compound	system	theory	remark	isotropic ¹¹⁵In HFCC [MHz]	¹¹⁵In hyperfine interaction along the principal axis of weakest coupling [MHz]	middle eigenvalue of the In-115 hyperfine matrix (ordered by magnitude) [MHz]	principal hyperfine parameter Aii of ¹¹⁵In (largest in magnitude) [MHz]
low-density a-InGaZnO4 (ρ = 5.53 g/cm³)	In atom (neighbours O at 2.08, 2.11, 2.17, 2.17, 2.29 and 2.59 Å; nearest metal In at 3.18 Å; 5.01 Å from the defect) at an O vacancy (charge +1; the missing O was bonded to 4 In; nearest metals In at 2.2 Å, In at 2.3 Å, In at 2.5 Å, In at 2.5 Å and Ga at 3.5 Å)	LAK on r²SCAN geometries	not checked against measurements; a learned potential made the glass; the isotropic part lacks core polarization; this form is never the stable one in HSE06	84.0	80.0	81.0	90.0